SevenNet-l3i5 (machine-learned potential) predicts that GaSbO4 [C2/m] has a lowest zone-centre optic mode frequency (negative when imaginary) of 101.9 cm^-1.